First-principles data

Formula	Symmetry	Method	zz component of the Li electric-field-gradient tensor in its principal axis system [×10²¹ V/m²]	zz component of the Pd electric-field-gradient tensor in its principal axis system [×10²¹ V/m²]	η of the EFG at Pd	Pd quadrupolar coupling constant CQ (absolute value) [MHz]	Highest Pd NQR frequency [MHz]
Li2Pd	P6/mmm	DFT (r2SCAN)	0.02	-7.77	0.00	124	37.2